First-principles data

(110)-oriented LaHfRh2 surface [No. 123], 9.2 Å slab
functional: r2SCAN
surface formation energy: 1.13 J m⁻²

IrCo3Ni2 [P3m1], (11-20) surface, 3.8 Å film
functional: PET-OMat-S (machine-learned potential)
surface formation energy: 2.48 J m⁻²

(110)-oriented Pd4Au5 surface [No. 139], 12.0 Å slab
functional: MACE-MPA-0 (machine-learned potential)
surface formation energy: 1.11 J m⁻²

(10-10)-oriented Pb3CdS2Se2 surface [No. 166], 3.6 Å slab
functional: r2SCAN
surface formation energy: 0.42 J m⁻²

KIrS2 [R3m], (11-20) surface, 12.9 Å film
functional: r2SCAN
surface formation energy: 0.93 J m⁻²

(10-10)-oriented Mg2RhSi surface [No. 194], 3.6 Å slab
functional: r²SCAN+SOC
remark: doubtful: it includes the strain energy of another functional's geometry
surface formation energy: 1.47 J m⁻²

(100)-oriented Ru3PtNi2 surface [No. 51], 5.6 Å slab
functional: r2SCAN
surface formation energy: 2.64 J m⁻²

(11-20)-oriented InCdTiCl6 surface [No. 149], 9.9 Å slab
functional: HSEsol
remark: doubtful: it includes the strain energy of another functional's geometry
surface formation energy: 0.16 J m⁻²

(101)-oriented Ti4VGe3 surface [No. 140], 8.8 Å slab
functional: LDA
remark: doubtful: it includes the strain energy of another functional's geometry
surface formation energy: 2.22 J m⁻²

(10-10)-oriented ScAuSn surface [No. 186], 15.7 Å slab
functional: PBEsol
surface formation energy: 1.50 J m⁻²

(110)-oriented Ti4WCo3 surface [No. 123], 4.3 Å slab
functional: PBEsol
surface formation energy: 2.24 J m⁻²

Ca2AsH [P4/nmm], (100) surface, 4.4 Å film
functional: r²SCAN+D3(BJ)
surface formation energy: 0.68 J m⁻²

(010)-oriented NbWPd2Si2 surface [No. 11], 5.5 Å slab
functional: TM
remark: doubtful: it includes the strain energy of another functional's geometry
surface formation energy: 2.68 J m⁻²

(10-10)-oriented InNiF6 surface [No. 148], 5.8 Å slab
functional: PBEsol
surface formation energy: 0.53 J m⁻²

CaGeO3 perovskite [Pnma], (100) surface, 5.3 Å film
functional: r²SCAN+rVV10
surface formation energy: 1.26 J m⁻²

(100)-oriented Ta8V surface [No. 139], 9.7 Å slab
functional: PET-OMat-S (machine-learned potential)
surface formation energy: 2.36 J m⁻²

(10-10)-oriented ZrTa2 surface [No. 194], 14.4 Å slab
functional: PET-MAD-S 1.6 (machine-learned potential)
surface formation energy: 2.32 J m⁻²

(11-20)-oriented Ir2CoAl surface [No. 156], 4.1 Å slab
functional: HSE06
remark: doubtful: it includes the strain energy of another functional's geometry
surface formation energy: 2.33 J m⁻²

(11-20)-oriented ZrNb3N4 surface [No. 187], 6.0 Å slab
functional: r²SCAN+D3(BJ)-ATM+SOC
remark: doubtful: it includes the strain energy of another functional's geometry
surface formation energy: 2.88 J m⁻²

(100)-oriented Ta3W2Mo surface [No. 10], 11.2 Å slab
functional: r2SCAN
surface formation energy: 3.46 J m⁻²

BaRh2Sn [P63/mmc], (10-10) surface, 11.8 Å film
functional: PET-OMAD-S (machine-learned potential)
surface formation energy: 1.31 J m⁻²

(100)-oriented Cs2AuBr7 surface [No. 139], 11.9 Å slab
functional: HSE06
surface formation energy: 0.06 J m⁻²

(010)-oriented Ti5TaN6 surface [No. 12], 9.0 Å slab
functional: r²SCAN+D3(BJ)-ATM+SOC
remark: doubtful: it includes the strain energy of another functional's geometry
surface formation energy: 2.99 J m⁻²

In4GaP4Sb [Imm2], (010) surface, 4.2 Å film
functional: HSE06
remark: doubtful: it includes the strain energy of another functional's geometry
surface formation energy: 0.48 J m⁻²